{"compound": "Ir3Ni", "space_group": "I4/mmm", "system": "(100) surface plane, 9.4 Å thick", "method": "HSE06", "electronic DOS in a window of about ±0.2 eV centered on the Fermi energy [states/eV per atom]": 0.869}
{"compound": "Pt5Pd3", "space_group": "R-3m", "system": "neutral palladium vacancy (V_Pd), 32 atoms per supercell", "method": "vdW-DF3-opt1", "electronic DOS in a window of about ±0.4 eV centered on the Fermi energy [states/eV per atom]": 1.563}
{"compound": "Rh5Co", "space_group": "P-3m1", "system": "(10-10) surface plane, 9.2 Å thick", "method": "r2SCAN", "magnetization M [Bohr magnetons per atom]": 0.48}
{"compound": "Hf4S3Se4Te", "space_group": "P3m1", "system": "Zr substituting for Hf (site 2 of 4), 1 in 12", "method": "PBEsol", "electronic DOS in a window of about ±0.4 eV centered on the Fermi energy [states/eV per atom]": 0.210}
{"compound": "scheelite-type SrMoO4", "method": "RS-DDH", "calculated largest spacing between adjacent energy levels near the Fermi level [eV]": 6.553, "calculated gap between the highest occupied and lowest unoccupied levels [eV]": 6.553}
{"compound": "Sr2AgZn", "space_group": "Amm2", "method": "PET-OMAD-S (machine-learned potential)", "isotropic shear modulus μ (Hill approximation) [GPa]": 11.80, "Hill-averaged Young's modulus [GPa]": 30.90, "ν (Hill average)": 0.310, "v_L (polycrystal) [km/s]": 2.991, "v_t (polycrystal) [km/s]": 1.571, "elastic Debye temperature θ_D [K]": 167.8}
{"compound": "RbKCuAs", "space_group": "Ama2", "method": "HSE06", "calculated band gap [eV]": 1.88}
{"compound": "Sr4Zn2SbP3", "space_group": "Cm", "method": "r2SCAN", "volume [Å3/atom]": 26.9}